Simulation summary

[rev-vdW-DF2] Ir* on Ir(111) in the presence of 5.8 preadsorbed I* per nm², 1.03 nm² surface supercell: shortest bond from adsorbate Ir to surface Ir = 2.59 Å